DFT results

r²SCAN run on Lu3SiSe2 (1 5 0) surface in Immm finished: surface energy per unit area = 0.8 J m-2